First-principles data

Within rev-vdW-DF2, NbSn2PtSe8 in P2/m is found to have a volume of 25 Å³ per atom.